We ran r²SCAN on Fe₄Co₈Al₃Si [R-3m] and found that its resistivity times mean free path along worst axis is 16.4 ×10⁻¹⁶ Ω m² and its spin polarisation of current is 100 %.